DFT results

Ag$_3$AuSr$_4$ in Pmm2, #25 by HSE06 hybrid DFT => ΔH$_f$ -0.4 eV/atom